First-principles data

With r2SCAN+U, we obtain for rock-salt MnO (Fm-3m, No. 225) a mean phonon frequency (Mn) of 186 cm-1 and a mean phonon frequency (O) of 347 cm-1.
With r2SCAN+SOC, we obtain for conduction electrons in LaTaON2 (Fmmm, No. 69) (remark: The undoped crystal's own electrons and holes change the coefficient by 10 μV/K or more up to 10¹⁸ per cm³ at 900 K, and the second set's often at heavier doping and lower temperature too. Those values hang on the gap, and on giving electrons and holes the same relaxation time. r2SCAN usually makes a gap too narrow. HSE06 gives these bands a gap of 1.60 eV) a Seebeck coefficient at 900 K (doping 1e+18 per cm³) of -566 μV/K, a Seebeck coefficient at 900 K (doping 1e+19 per cm³) of -476 μV/K, a Seebeck coefficient at 900 K (doping 1e+20 per cm³) of -282 μV/K and a Seebeck coefficient at 900 K (doping 1e+21 per cm³) of -111 μV/K.
With DFT-r2SCAN, we obtain for Zr2Ni2AlBi (I-42d, No. 122) (at a temperature of 300 K) a lattice thermal conductivity of 8.8 W/(m K), an isotopically pure lattice thermal conductivity of 8.9 W/(m K), a lattice thermal conductivity in 100 nm grains of 4.9 W/(m K), a lattice thermal diffusivity of 4.3 mm²/s, an isochoric heat capacity of 2.04 MJ/(m³ K) and a heat capacity weighted anharmonic linewidth percent of frequency of 0.62.
With DFT-HSE06, we obtain for hexagonal elpasolite Cs2NaAlF6 (R-3m, No. 166) an electronic permittivity of 2.13, a refractive index of 1.46, a birefringence of 0.007, a reflectance below the gap of 0.035 and an electronic polarisability of 10.6 Å³ per formula unit.
Calculations on electrons in BaMgSi (P4/nmm) with HSE06+SOC yield a highest power factor over relaxation time (300 K) of 1.0 ×10¹⁰ W/(m K² s), a highest power factor over relaxation time (600 K) of 4.8 ×10¹⁰ W/(m K² s) and a highest power factor over relaxation time (900 K) of 11 ×10¹⁰ W/(m K² s).
Calculations on monoclinic GeAs (C2/m) (at 600 K) with r2SCAN+rVV10 yield a lattice thermal conductivity of 6.8 W/(m K), an isotopically pure lattice thermal conductivity of 6.9 W/(m K), a lattice thermal conductivity in 100 nm grains of 4.1 W/(m K), a lattice thermal diffusivity of 3.9 mm²/s, an isochoric heat capacity of 1.72 MJ/(m³ K) and a heat capacity weighted anharmonic linewidth percent of frequency of 1.1.
Calculations on ordered MgTe0.75S0.25 (Pmm2, No. 25) (at a temperature of 300 K) with r2SCAN+rVV10 yield a frequency below which heat is carried in 100 nm grains (50%) of 49 cm-1 and a frequency below which heat is carried in 100 nm grains (90%) of 103 cm-1.
With DFT-r2SCAN, we obtain for YMgInS4 (Imma, No. 74) (at a temperature of 300 K) a frequency below which heat is carried (50%) of 41 cm-1 and a frequency below which heat is carried (90%) of 108 cm-1.
Calculations on Au4SnP10 (R3m) with DFT-r2SCAN yield a states at Fermi level with spin-orbit coupling of 0.03 per eV per atom.
With r2SCAN+SOC, we obtain for conduction electrons in ZnSe (R3m, No. 160) a Seebeck coefficient at 900 K (doping 1e+18 per cm³) of -380 μV/K, a Seebeck coefficient at 900 K (doping 1e+19 per cm³) of -194 μV/K and a Seebeck coefficient at 900 K (doping 1e+20 per cm³) of -66 μV/K.
With HSE06+SOC, we obtain for Cd2OS (Cmc21) a undoped conductivity over relaxation time (600 K) of 0.00025 ×10¹⁸ per Ω m s and a undoped conductivity over relaxation time (900 K) of 0.014 ×10¹⁸ per Ω m s.
With DFT-r2SCAN, we obtain for Zn2GeTe4 (I-42m, No. 121) (remark: signs depend on the cell's orientation) a second-harmonic coefficient (d14) of -162 pm/V.
Calculations on hole-type charge carriers in ScGaO3 (C2/c, No. 15) with HSE06+SOC yield a Seebeck coefficient at 600 K (doping 1e+18 per cm³) of 723 μV/K, a Seebeck coefficient at 600 K (doping 1e+19 per cm³) of 525 μV/K, a Seebeck coefficient at 600 K (doping 1e+20 per cm³) of 328 μV/K and a Seebeck coefficient at 600 K (doping 1e+21 per cm³) of 138 μV/K.
With HSE06+SOC, we obtain for conduction electrons in CaSbAsO6 (P-31c, No. 163) a Seebeck coefficient at 300 K (doping 1e+18 per cm³) of -387 μV/K, a Seebeck coefficient at 300 K (doping 1e+19 per cm³) of -198 μV/K and a Seebeck coefficient at 300 K (doping 1e+20 per cm³) of -60 μV/K.
With r2SCAN+rVV10, we obtain for Ge4As2Te7 (R-3m) a bulk modulus of 39 GPa.
Calculations on conduction electrons in Cs2HgPdCl6 (I4/mmm, No. 139) with HSE06+SOC yield a Seebeck coefficient at 300 K (doping 1e+18 per cm³) of -559 μV/K, a Seebeck coefficient at 300 K (doping 1e+19 per cm³) of -362 μV/K, a Seebeck coefficient at 300 K (doping 1e+20 per cm³) of -175 μV/K and a Seebeck coefficient at 300 K (doping 1e+21 per cm³) of -52 μV/K.